Simulation summary

Compound & Functional & Calculated direct gap E$_{g}$,dir [eV] \\
\hline
magnesite (magnesium carbonate) & HSE06@PBE & 7.668 \\